## NiTaHf(332) surface [P4/mbm], ISPIN = 1
r2SCAN results
vacuum work function: 4.12 eV

## half-Heusler NiMnAs(100) surface
r2SCAN results
vacuum work function: 4.10 eV

## Nb2Ti(210) surface [P21/m]
r2SCAN+rVV10 results
vacuum work function: 4.09 eV

## Ta2HfSb(211) surface [P42/mmc]
r2SCAN+rVV10 results
vacuum work function: 3.77 eV

## Pt3Zn2Ga [P4/mmm], (102) surface
r2SCAN+rVV10 results
vacuum work function: 4.71 eV

## InZn10Ca(210) surface [I41/amd]
r2SCAN results
vacuum work function: 4.08 eV

## Ti5Sb3(0001) surface [P63/mcm]
r2SCAN results
vacuum work function: 3.32 eV

## Pt2Mo(010) surface [Immm]
r2SCAN results
vacuum work function: 5.47 eV

## TiTaRe2 [P4/mmm], (111) surface
r2SCAN results
vacuum work function: 4.70 eV

## tetrataenite (NiFe), (101) face
r2SCAN results
vacuum work function: 4.90 eV

## LiMnN2 [I-42d], (110) surface
r2SCAN results
vacuum work function: 4.34 eV

## WLuLaB6(010) surface [Pbam]
r2SCAN results
vacuum work function: 3.66 eV